α-quartz SiO$_{2}$(10$\bar{1}$0) with 7.6 vicinal silanols per nm², etch step (*O)3Si(OH) + HF(g) + H2O(g) → (*O)2SiF(OH) + *OH + H2O(g) (HF breaking the Si-O back bond, with H2O as the proton's relay), A$_{cell}$ = 1.31 nm²
functional: r2SCAN+rVV10
Si-F distance at the transition state (a bond that the reaction forms): 1.81 Å
transition-state O-H distance, shorter of the two bonds made: 1.03 Å
transition-state O-H distance, longer of the two bonds made: 1.70 Å
scissile F–H bond length in the transition structure: 1.48 Å
scissile O–H bond length in the transition structure: 1.01 Å
scissile Si–O bond length in the transition structure: 1.74 Å

4H-SiC(0001) surface with each topmost Si atom terminated by one H atom, etch step (*C)3Si• + CH3F(g) → (*C)3SiF + CH3(g) (the dangling bond taking F from CH3F), A$_{cell}$ = 0.98 nm²
functional: r2SCAN+rVV10
remark: on the hexagonally stacked one of this polytype's two terraces
Si-F distance at the transition state (a bond that the reaction forms): 2.12 Å
scissile F–C bond length in the transition structure: 1.61 Å
lower bound on the magnitude of the TS imaginary frequency: 662 cm^-1